When the (010) face of Ba₂AlSiP [P2₁/m] (4.3 Å thick film) is calculated with HSE06, the calculated smallest direct gap is 0.747 eV. When the (010) surface of NbCuTe2 [P21/m] (7.5 Å film) is calculated with HSE06, the calculated smallest direct gap is 1.092 eV.